Calculated properties

formula; symmetry; method; result
EuCu; Pm-3m; r2SCAN; "occupation n_5d per Eu atom 1.8; normalized first moment of the occupied Eu 5d projected density of states about E_F -2.10 eV; occupation n_4f per Eu atom 6.8; normalized first moment of the occupied Eu 4f projected density of states about E_F -0.47 eV; occupation n_3d per Cu atom 9.7; normalized first moment of the occupied Cu 3d projected density of states about E_F -2.94 eV"
iron tungstate (FeWO4); Cmmm; r2SCAN+U; "occupation n_3d per Fe atom 5.6; DOS-weighted average of E − E_VBM over occupied Fe 3d states -7.06 eV; occupation n_5d per W atom 3.2; DOS-weighted average of E − E_VBM over occupied W 5d states -4.75 eV; occupation n_2p per O atom 5.0; DOS-weighted average of E − E_VBM over occupied O 2p states -4.22 eV"